Calculated properties

Within a learned potential, which relaxed it where DFT didn't, V₅O₄ (I4/m, tetragonal) is found to have a MLFF-relaxed volume of 9.56 Å3/atom, a formation energy of the structure optimised solely with a machine-learnt potential of -1.811 eV atom⁻¹ and an E_hull (ML potential only, no DFT relaxation) of 117 meV atom⁻¹.